Simulation summary

1. organosilicate glass (SiCOH) with CH2 as a quarter of its bridges (modelled as Si32C16O48H32), reaction Si-C + HF → Si-F + H-C of one molecule with one Si-C bond, at one 1.87 Å bond picked for a low product, with the attacked Si bonded to 2 O and 2 C, and the leaving C to 2 H and 2 Si at angles of 107°, 111° and 116° to the bond, at the transition state: r2SCAN+rVV10 (remark: the glass is a bond-switching model) imaginary frequency ω_i of the unstable mode in an otherwise rigid glass 561 cm-1, Si–C distance for the scissile bond (attacked to departing atom) 2.17 Å, internuclear distance r between the attacked silicon and the fluorine of the attacking molecule 2.01 Å, F(molecule)–H(transferred) distance 1.28 Å, d(C_leaving–H_transferred) 1.27 Å
2. am-InGaZnO₄, In atom (neighbours O at 2.10, 2.10, 2.12, 2.21, 2.29 and 2.40 Å; nearest metal Ga at 2.90 Å), defect-free, quenched sample 5: HSE06 ΔSCF on r2SCAN geometries (remark: not checked against measurements; a learned potential made the glass) In 3d XPS binding energy shift vs. the mean over In atoms in the defect-free film 0.00 eV
3. hydroxylated tetragonal SrTiO3(001), SrO-ended, with 3.3 OH that bridge two Sr and 3.3 lattice OH per nm², surface Sr atom (bonded to 8 O; 1.6 Å below the surface's top heavy atom; one of 8 alike): r2SCAN+rVV10 (remark: the real surface's full reconstruction is left out; the surface is metastable, as it has a lower form) minimum bond distance r_min(Sr–O) 2.54 Å, maximum Sr–O bond length 2.93 Å
4. a-InGaZnO (In:Ga:Zn = 2:3:1), O atom (bonded to 1 In and 2 Ga; 2.93 Å from the defect) at interstitial H (charge -1; as H on metal; nearest metals In at 1.8 Å, Ga at 1.8 Å, Zn at 2.8 Å, Ga at 3.0 Å and In at 3.1 Å): r²SCAN (remark: such values missed their lab check; a learned potential made the glass; usually not the lowest form at this charge) ¹⁷O quadrupolar coupling constant C_Q 3.65 MHz, asymmetry η_Q of the quadrupole coupling tensor 0.83
5. bare (0001) face of ruthenium, reaction MoO2Cl2 → MoO2Cl* + Cl* at a full inhibitor layer of acetylacetone (enol) (bound by Hacac → C5H7O2* + ½ H2; 2.5 per nm²), 1.57 nm² cell: rev-vdW-DF2//r2SCAN+rVV10 (remark: not checked against measurements; the top may be a constrained point on the way into the layer) transition-state energy relative to the separated reactants -0.32 eV
6. atomic P adsorbed on Si-terminated tetragonal MoSi2(112): rev-vdW-DF2 (remark: the surface itself rearranges) shortest P–Si bond length between adsorbate and surface 2.20 Å, shortest P–Mo bond length between adsorbate and surface 2.62 Å
7. bixbyite In2O3 (space group Ia-3), Mg on In's site, C2-symmetric In site, charge +1, no free-carrier scattering: PBEsol (partly with r2SCAN force constants) + T-matrix and Boltzmann transport (remark: the same calculation in r2SCAN missed its lab check on dopants that give free carriers; the defect's scattering is probably a little low) lattice thermal conductivity (LTC) with 1 × 10^17 defects/cm^3 at room temperature 12.8 W/(m·K), phonon thermal conductivity at room temperature and a defect density of 1 × 10¹⁸ cm⁻³ 12.8 W/(m·K), lattice thermal conductivity (LTC) with 1 × 10^19 defects/cm^3 at room temperature 12.6 W/(m·K), phononic thermal conductivity at room temperature with 1 × 10²⁰ defects per cubic centimeter 11.0 W/(m·K), k_L (300 K, defect conc. 1e21 cm⁻³) 6.67 W/(m·K)
8. a single Cu adatom on monolayer 1T-SnS2: HSE06+D3(BJ)//r2SCAN+rVV10 (remark: the same calculation in r2SCAN+rVV10 missed its lab check on metal adatoms) E_ads (vs. isolated atom, negative = bound) -2.664 eV
9. the gas-phase dissociative ionization e⁻ + PtBr(CO) → Pt(CO)⁺ + Br + 2 e⁻: B2GP-PLYP-D3(BJ)//ωB97X-D3(BJ) (remark: not checked against measurements) thermodynamic threshold (T = 0 K) 11.86 eV
10. adsorbed Mo(CO) on Si-terminated Mo₅Si₃(110): RPBE//rev-vdW-DF2 (remark: the same calculation in rev-vdW-DF2 missed its lab check) formation energy referenced to solid Mo and gas-phase CH₄, H₂O and H₂ 2.29 eV
11. borosilicate glass (BSG) with 4 B atoms per 15 Si atoms (Si₃₀B₈O₇₂ cell), reaction B-O + H2O → B-OH + H-O of one molecule with one B-O bond, at one 1.36 Å bond picked as typical, with the attacked B bonded to 3 O, and the leaving O to 1 B and 1 Si at an angle of 125° to the bond: PBE0-D3(BJ) on r2SCAN+rVV10 geometries (remark: the same calculation in r2SCAN+rVV10 missed its lab check on reaction energies; the glass is a bond-switching model) ΔE_r with respect to the isolated gas molecule and the empty glass host (exothermic if < 0) -0.08 eV
12. interstitial Ir atom in fluorinated silicate glass (SiOF) containing 7% F, charge 0, mean over cells: DD-PBE0 on r2SCAN geometries (remark: not checked against measurements; the glass is a bond-switching model) activation barrier for moving 10 Å from the ground-state site 2.10 eV
13. YRh₃Si₂ (space group No. 191), r2SCAN structure: r2SCAN + Boltzmann transport with a constant relaxation time (remark: this method missed its lab check on Hall coefficients for a constant mean free path; so anisotropic that a polycrystal's value can lie far from the mean) ordinary low-field Hall coefficient R_H for B ∥ a at 295 K (negative for electrons) 1.11 ×10⁻¹⁰ m³/C, ordinary weak-field Hall coefficient at 295 K with the field along the c axis (negative for electron-like carriers) -7.12 ×10⁻¹⁰ m³/C, ordinary ⟨R_H⟩ (295 K, B → 0, orientation average) -1.63 ×10⁻¹⁰ m³/C
14. Ce-substituted Pca2₁ Hf₀.₅Zr₀.₅O₂, 6.25% of cation sites, (111) film at -3% biaxial strain, one quasi-random Hf15Zr15Ce2O64 cell, uniform polarization reversal through the tetragonal structure: HSE06 on r2SCAN+rVV10 geometries (remark: not checked against measurements) polarization switching barrier 28.8 meV per formula unit
15. gaseous HfH(NMe2)2, name: bis(dimethylamido)hydridohafnium: PBE0-D3(BJ)//ωB97X-D3(BJ) (remark: not checked against measurements) VIE 5.91 eV, adiabatic ionization energy 5.72 eV, EA (adiabatic) -0.02 eV, anion vertical detachment energy 0.19 eV
16. tetragonal (P42/nmc) HfO2 with N on 1.56% of the anion sites and F on 1.56% of the anion sites, stress-free, Hf32O62NF cell: PBEsol (remark: not checked against measurements; the tetragonal cell is distorted, and is tetragonal only on average; the atoms moved further after the cell was relaxed, which leaves some stress) shortest pseudocubic lattice parameter 5.051 Å, intermediate edge length of the pseudocubic cell 5.051 Å, long-axis lattice parameter of the pseudocubic cell 5.171 Å
17. amorphous Si₃N₄ film surface with NH₂ and NH site densities of 4.3 and 4.3 nm⁻², respectively, reaction N-H* + MoCl5 → N-MoCl4* + HCl at a full inhibitor layer of CF3C2H4SH (bound by CF3C2H4SH + NH2* → C3H4SF3* + NH3; 3.4 per nm²), less one molecule per cell,, 1.16 nm² cell, gas at 10 Pa: transition-state theory on optB88-vdW//r2SCAN+rVV10 (remark: not checked against measurements; from a constrained structure, not a true saddle; its edge-sharing tetrahedra may be unusually reactive; one patch of a glass that a learned potential made; the reference layer relaxed to a lower form; the slab has a lower form; with estimated vibrations) Arrhenius activation energy of the reaction from the adsorbed state at 400 °C 0.95 eV, log k (base 10, k in s⁻¹) for the surface reaction from the adsorbed state at 400 °C 5.3, log10 of the reaction probability per impingement at T = 400 °C -4.4
18. Si–Ge bond cleavage in Si(OH)₃-GeH₃ (a cluster model of SiGe) by HF₂⁻ in aqueous solution, 3 further explicit waters, etchant at 1 mol/L, associative path: LC-ωPBE-D3(BJ)/SMD//B3LYP-D4 (remark: this method missed its lab check; ωB97M-V's barriers for Ge and SiGe are far above those from measured etch rates) ΔG‡(25 °C, largest rise from reactants or any earlier minimum) 63.1 kJ/mol, log10 of the Eyring rate constant per bond (s⁻¹) at 25 °C and 1 M etchant 1.7
19. bare (100) face of TiN vs. amorphous SiO₂ with 4.1 OH per nm², initial uptake of (2,4-dimethylpentadienyl)(ethylcyclopentadienyl)ruthenium after the inhibitor butanal (100 Pa; a full layer wherever it stays), precursor at 10 Pa: transition-state theory on optB88-vdW//r2SCAN+rVV10 (no better than guessing on published processes) (remark: r2SCAN+rVV10 missed its lab check on sticking probabilities; first steps on ideal surfaces, not a film's selectivity; one patch of a glass that a learned potential made; the limits are for a further step that takes 1 s or no time; the slab has a lower form; this approach missed its lab check on selectivity; uptake on SiO2 is rough; uptake on TiN(100) may be too low) lower bound of log10 of the TiN(100)-to-SiO₂ uptake-rate ratio at 150 °C -70.1, upper-bound log10 uptake-rate ratio TiN(100)/SiO₂ at 150 °C -65.8
20. GaN(101̄0) (clean surface), etch step *NH + HF(g) → F (on 1 Ga) + *NH-H (HF splitting its H-F bond; once the site has reacted with 1 HF), 0.99 nm² cell: r2SCAN+rVV10 (remark: not checked against measurements; a higher saddle may lie on the way) activation energy E_a with respect to the adsorbed reactant state 0.96 eV, transition-state energy relative to the separated reactants -0.30 eV, energy barrier for the reverse reaction 1.13 eV
21. O₃ adsorbed on amine-functionalized monoclinic HfO₂(001) with bridging NH₂ and bridging OH at 3.8 and 3.8 per nm², respectively, coverage 0.95 per nm², intact: r2SCAN+rVV10 (remark: the surface is metastable, as it has a lower form; at best metastable, as a reacted form is lower in r2SCAN+rVV10; a bond of the surface opens) shortest bond from adsorbate O to surface Hf 2.12 Å, shortest bond from adsorbate O to surface N 1.44 Å, closest H···O hydrogen-bonding contact, surface N-H as donor 2.23 Å, largest change in oxygen-oxygen bond length on adsorption 0.179 Å
22. bond-breaking step that turns adsorbed CH₃OH into adsorbed CH₂OH plus hydrogen adatom on Al/Rh-terminated RhAl(110): rev-vdW-DF2 (remark: this method missed its lab check) forward barrier E_a,fwd, referenced to the adsorbed reactant 0.89 eV, transition-state energy relative to the gas-phase reactant 0.19 eV
23. bare Ta(110), reaction aniline → NHPh* + H* (by N-H scission), 1.23 nm² cell: r2SCAN+rVV10 net Bader charge of the reacting N atom at the TS -1.19 e, net Bader charge of the reacting H atom at the TS -0.06 e
24. a stack of WS2, MoS2 and WS2 (bottom to top) in AbA BcB AbA stacking, sites lettered from the bottom, anions in capitals, strained to a common lattice: HSE06 on r2SCAN+rVV10 geometries (remark: not checked against measurements) absolute Γ-point VBM position (referenced to the vacuum above) -5.691 eV, layer 1 contribution to the VBM (layers counted from the bottom) 25 %, layer 2 contribution to the VBM (layers counted from the bottom) 50 %, layer 3 contribution to the VBM (layers counted from the bottom) 25 %, vacuum-aligned CBM at K (top-side vacuum reference) -4.162 eV, wavefunction weight on layer 1 from the bottom at the conduction band edge E_c 0.00 %